amorphous SiO2 structure of typical density obtained via bond-switching moves, one CO molecule, most favorable site in one cell, center to nearest glass atom 3.26 Å before insertion, shortest contact after insertion 3.13 Å for C–O
functional: r²SCAN+rVV10
remark: not checked against measurements; the glass is a bond-switching model
E_sol (vs. free gas, < 0 if bound): -0.33 eV
ZPE correction to the solution energy: 0.03 eV

Cu_i in amorphous HfSiO4, q = -1, midgap Fermi level, mean over the most stable site in each supercell
functional: r²SCAN+rVV10 on r²SCAN geometries
remark: not checked against measurements; a learned potential made the glass
formation energy in the Cu-rich limit (bulk Cu reference): 3.04 eV
insertion energy relative to an isolated Cu atom: -1.10 eV

Li_i in amorphous MgAl2O4, q = +1, midgap Fermi level, mean over the most stable site in each supercell
functional: HSE06 on r²SCAN geometries
remark: not checked against measurements; a learned potential made the glass
insertion energy relative to an isolated Li atom: -3.78 eV

NiSi (Pnma), P bound to the Ni vacancy, 5 Ni and 3 Si neighbouring P, after migration of one Si from its own sublattice to that of Ni, energy to create the vacancy included, P supplied by P2 gas, Ni removed to a pure Ni reservoir
functional: PBEsol on rescaled r²SCAN geometries
remark: not checked against measurements
solution energy without ZPE correction: 1.56 eV
solution energy including r2SCAN zero-point energy: 1.60 eV

an extra Ba atom in amorphous Si3N4, charge 0, mean over cells' lowest sites
functional: r²SCAN+rVV10 on r²SCAN geometries
remark: not checked against measurements; a learned potential made the glass; the guest binds to a flaw of the glass in some cells
formation energy in the Ba-rich limit (bulk Ba reference): -2.25 eV
insertion energy relative to an isolated Ba atom: -4.45 eV

TiC (Fm-3m), Co on C's site, rich limits set by the pure elements or spontaneous vacancies, ignoring other compounds
functional: PBEsol on r²SCAN geometries
remark: not checked against measurements
defect formation energy of dissolved Co, Ti-rich chemical potentials, bulk Co reference: 3.20 eV
defect formation energy of dissolved Co, C-rich chemical potentials, bulk Co reference: 3.87 eV

CoSi2 (Fm-3m), Ge interstitial
functional: PBEsol on r²SCAN geometries
remark: not checked against measurements; a lower, disordered structure isn't counted; it pushes an atom of Co off its site
Ge defect formation energy (reference: elemental bulk Ge): 1.80 eV

NbN (P-6m2), H bound to the N vacancy, H adjacent to 6 Nb and 2 N, including the cost of creating the N vacancy, relative to gas-phase H2 and pure nitrogen
functional: r²SCAN
remark: not checked against measurements
solution energy without ZPE correction: 4.79 eV
dissolution energy including zero-point vibrational energy: 4.79 eV

Cu (Fm-3m), F trapped at a vacancy, F next to 12 Cu, including the vacancy's formation, F taken from F2 gas
functional: r²SCAN
remark: not checked against measurements
solution energy without ZPE correction: -0.74 eV

Ru_i in amorphous TiN, relaxed from the largest voids, site-averaged
functional: RPBE on r²SCAN geometries
remark: not checked against measurements; a learned potential made the glass; the glass settled further at some sites
formation energy in the Ru-rich limit (bulk Ru reference): 1.08 eV

amorphous hydrogenated silicon nitride (SiN:H) with 20 atomic percent hydrogen (simulation cell Si44N62H26), one NH3 molecule, most favorable site in one cell, center to nearest glass atom 0.93 Å before insertion, shortest contact after insertion 1.89 Å for N–H
functional: rev-vdW-DF2 on r²SCAN+rVV10 geometries
remark: not checked against measurements; the glass is a bond-switching model; for the intact gas, which may also react with the glass; counted from a lower form of the glass
E_sol (vs. free gas, < 0 if bound): -0.55 eV

amorphous HfSiO4, one H2O molecule, at one cell's lowest site, centred 2.5 Å from the nearest atom of the undisturbed glass, closest contact H to O 1.63 Å
functional: r²SCAN+rVV10
remark: not checked against measurements; a learned potential made the glass; for the intact gas, which may also react with the glass
E_sol (vs. free gas, < 0 if bound): -1.27 eV
ZPE correction to the solution energy: 0.11 eV

W2C (P-31m), Cu at the C position, lowest-energy inequivalent site
functional: optB86b-vdW on r²SCAN geometries
remark: not checked against measurements
dissolution energy of Cu with bulk Cu and diamond as reference states: 3.46 eV

low-k organosilicate glass (SiCOH) with a 1:3 CH3:Si ratio (Si30C10O55H30 supercell), one CO2 molecule, most favorable site in one cell, center to nearest glass atom 3 Å before insertion, shortest contact after insertion 2.72 Å for O–H
functional: r²SCAN on r²SCAN+rVV10 geometries
remark: not checked against measurements; the glass is a bond-switching model
E_sol (vs. free gas, < 0 if bound): -0.17 eV

a-InGaZnO4, one H2 molecule, most favorable site in one cell, center to nearest glass atom 2.04 Å before insertion, shortest contact after insertion 1.99 Å for H–O
functional: PBE0-D3(BJ) on r²SCAN+rVV10 geometries
remark: not checked against measurements; a learned potential made the glass; bonds of the glass change; for the intact gas, which may also react with the glass
E_sol (vs. free gas, < 0 if bound): 0.21 eV

CoAl (Pm-3m), O interstitial, most stable position, O coordination: 2 Co + 4 Al, O precursor: H2O, by-product: H2
functional: r²SCAN
remark: not checked against measurements; run without spin, though r2SCAN would give the crystal moments
solution energy without ZPE correction: 2.64 eV
dissolution energy including zero-point vibrational energy: 2.41 eV

TaSi2 (P6222), Ni at the Ta position, chemical-potential range limited by precipitation of the pure elements or by vacancies forming spontaneously, without other compounds as competing phases
functional: RPBE on r²SCAN geometries
remark: not checked against measurements
defect formation energy of dissolved Ni, Ta-rich chemical potentials, bulk Ni reference: 2.08 eV
defect formation energy of dissolved Ni, Si-rich chemical potentials, bulk Ni reference: 0.74 eV

MoC (P-6m2), Ru at the C position, chemical-potential range limited by precipitation of the pure elements or by vacancies forming spontaneously, without other compounds as competing phases
functional: RPBE on r²SCAN geometries
remark: not checked against measurements; may not be converged with the cell's size
defect formation energy of dissolved Ru, Mo-rich chemical potentials, bulk Ru reference: 6.30 eV
defect formation energy of dissolved Ru, C-rich chemical potentials, bulk Ru reference: 6.67 eV

extra Ru atom in organosilicate glass (SiCOH) with one methyl group to three Si, q = +2, midgap Fermi level, mean over the most stable site in each supercell
functional: r²SCAN
remark: not checked against measurements; the glass is a bond-switching model
formation energy in the Ru-rich limit (bulk Ru reference): 6.92 eV
insertion energy relative to an isolated Ru atom: 0.65 eV

Pd (Fm-3m), N interstitial, N at its most stable position, relative to N2 gas
functional: PBEsol on rescaled r²SCAN geometries
remark: the same calculation in r2SCAN missed its lab check on heats of solution; run without spin, though r2SCAN would give the crystal moments
solution energy without ZPE correction: 1.11 eV
solution energy including r2SCAN zero-point energy: 1.11 eV

Ni3Al (Pm-3m), B interstitial, B in its ground-state site, adjacent to 6 Ni, reference state: alpha-rhombohedral boron
functional: RPBE on rescaled r²SCAN geometries
remark: not checked against measurements; run without spin, though r2SCAN would give the crystal moments
solution energy without ZPE correction: -0.86 eV

organosilicate glass (SiCOH) with one methyl group to each Si (modelled as Si22C22O33H66), one Ar atom, at one cell's lowest site, centred 2.87 Å from the nearest atom of the undisturbed glass, closest contact Ar to H 2.94 Å
functional: r²SCAN on r²SCAN+rVV10 geometries
remark: not checked against measurements; the glass is a bond-switching model
E_sol (vs. free gas, < 0 if bound): -0.05 eV

Ti2AlC (P63/mmc), Ag at the Al position
functional: r²SCAN
remark: not checked against measurements
heat of solution of silver (references: bulk Ag and bulk Al): 1.41 eV

Sb_i in amorphous Al2O3, q = +1, midgap Fermi level, mean over the most stable site in each supercell
functional: r²SCAN+rVV10 on r²SCAN geometries
remark: not checked against measurements; a learned potential made the glass
formation energy in the Sb-rich limit (bulk Sb reference): 2.55 eV
insertion energy relative to an isolated Sb atom: -0.24 eV

Si32C16O48H32 supercell representing OSG (SiCOH) with one CH2 bridge per three oxygen bridges, one triplet O2 molecule, most favorable site in one cell, center to nearest glass atom 2.62 Å before insertion, shortest contact after insertion 2.57 Å for O–H
functional: rev-vdW-DF2 on r²SCAN+rVV10 geometries
remark: not checked against measurements; the glass is a bond-switching model; the search can miss sites where the gas takes an electron or reacts
E_sol (vs. free gas, < 0 if bound): -0.26 eV

an extra Al atom in amorphous SiO2 with one OH group to six Si, charge +3, Fermi level at mid-gap, mean over cells' lowest sites
functional: r²SCAN+rVV10 on r²SCAN geometries
remark: not checked against measurements; the glass is a bond-switching model; the glass settled further in some cells
formation energy in the Al-rich limit (bulk Al reference): 2.90 eV
insertion energy relative to an isolated Al atom: -0.84 eV

extra Ga atom in organosilicate glass (SiCOH) with one methyl group to three Si, charge state 0, ground-state site in each structural model, averaged over models
functional: r²SCAN
remark: not checked against measurements; the glass is a bond-switching model
formation energy in the Ga-rich limit (bulk Ga reference): 2.55 eV
insertion energy relative to an isolated Ga atom: -0.29 eV

Ta2N (P-31m), Ag at the N position, lowest-energy inequivalent site
functional: PBEsol on r²SCAN geometries
remark: not checked against measurements
Ag impurity formation energy, referenced to bulk Ag and N2: 9.68 eV

TiAl3 (I4/mmm), F bound to the Al vacancy, symmetry-distinct Al site of lowest energy, 2 F–Ti and 2 F–Al contacts, vacancy creation included, F2 gas and elemental Al as reservoirs
functional: RPBE on rescaled r²SCAN geometries
remark: not checked against measurements
solution energy without ZPE correction: -0.41 eV
solution energy including r2SCAN zero-point energy: -0.40 eV

amorphous SiOₓ with x = 1.5 (modelled as Si44O66), one H2O molecule, at one cell's lowest site, centred 2.61 Å from the nearest atom of the undisturbed glass, closest contact H to O 1.98 Å
functional: r²SCAN+rVV10
remark: not checked against measurements; the glass is a bond-switching model
E_sol (vs. free gas, < 0 if bound): -0.65 eV
ZPE correction to the solution energy: 0.10 eV

NiAl (Pm-3m), Rh at the Al position, chemical-potential range limited by precipitation of the pure elements or by vacancies forming spontaneously, without other compounds as competing phases
functional: r²SCAN
remark: not checked against measurements
defect formation energy of dissolved Rh, Ni-rich chemical potentials, bulk Rh reference: -0.06 eV
defect formation energy of dissolved Rh, Al-rich chemical potentials, bulk Rh reference: 1.00 eV

phosphosilicate glass (P/Si molar ratio 0.125, simulated as Si32P4O74), one NH3 molecule, most favorable site in one cell, center to nearest glass atom 2.05 Å before insertion, shortest contact after insertion 1.99 Å for N–Si
functional: rev-vdW-DF2 on r²SCAN+rVV10 geometries
remark: not checked against measurements; the glass is a bond-switching model
E_sol (vs. free gas, < 0 if bound): -0.64 eV